DFT results

Within DFT (r2SCAN), ordered HfTe0.25Se0.75 in C2 is found to have an energy relative to the composition-weighted average of HfSe and HfTe in their I41md forms of 43.40 meV per atom.